Computed values

Q: What does GW (G0W0@PBEsol) give for ordered Sn₀.₇₅Si₀.₂₅C (P-43m, No. 215)?
A: The calculated band gap is 2.21 eV.

Task: estimate the rev-vdW-DF2 result for Sn₂HfZrO₆ (R3m, No. 160) (pressurized to 6 GPa).
Answer: orientationally averaged effective hole mass (harmonic average) 0.798 m_0

Q: What does r²SCAN+D3(BJ) give for SnSi3O8 (C2/m) (Cm order) (remark: doubtful: it includes the strain energy of another functional's geometry)?
A: The enthalpy of formation is -2.63 eV/atom.

Q: What does DFT-LDA give for Ca₂SiCO₆ (R32, No. 155)?
A: The calculated band gap is 3.60 eV.

Task: estimate the DFT-LDA result for vacancy-ordered double perovskite cesium hexachlorotellurate (pressurized to 1 GPa).
Answer: average high-frequency dielectric constant 3.716

Task: estimate the DFT (PBEsol) result for MgCdSn2O6 (R3) (+0.5% biaxial strain in the (0001) plane).
Answer: calculated band gap 1.65 eV

Q: What does rev-vdW-DF2 give for manganese(II) selenide (MnSe) (P4/nmm, No. 129) (in the unit cell of FeSe)?
A: The magnetic moment per atom is 0.69 μB per atom.

Task: estimate the DFT (PBE) result for ScB₅P (P4mm, No. 99) (in the unit cell of SmB₅P).
Answer: avg. NN distance r_NN 1.806 Å and ⟨d_NN⟩ (Sc site, 24-fold coordination) 3.285 Å